We ran r2SCAN on a Si dangling bond (backed by three O) with added CH3 near the interface of SiO2 on Si(001) (3.1 angstroms inside the SiO2 (amorphous) from interface 1) (remark: one site in one model; the site was built around H, so may be tight; a lower structure may be missing; not checked against measurements) and found that its E_bind (>0 = bound) relative to free CH3•, charge 0 before and after is 4.17 eV, its binding energy (positive if bound) relative to a free CH3 radical (Fermi level at the VBM of Si) is 4.17 eV, its binding energy (positive if bound) relative to a free CH3 radical (Fermi level at mid-gap of Si) is 4.17 eV and its binding energy (positive if bound) relative to a free CH3 radical (Fermi level at the CBM of Si) is 4.17 eV.
When a Si dangling bond (backed by two Ge and one Si) with added CH3 near the interface of HfO2/SiO2 on Si0.75Ge0.25(001) strained to Si (0.6 Å into the Si0.75Ge0.25 from interface 4, the lower (001) face of Si0.75Ge0.25 against SiO2) is calculated with r2SCAN (remark: one site in one model; the site was built around H, so may be tight; a lower structure may be missing; not checked against measurements), the E_bind (>0 = bound) relative to free CH3•, charge 0 before and after is 2.13 eV, the binding energy (positive if bound) relative to a free CH3 radical (Fermi level at the VBM of Si0.75Ge0.25) is 2.13 eV, the binding energy (positive if bound) relative to a free CH3 radical (Fermi level at mid-gap of Si0.75Ge0.25) is 2.13 eV and the binding energy (positive if bound) relative to a free CH3 radical (Fermi level at the CBM of Si0.75Ge0.25) is 1.84 eV.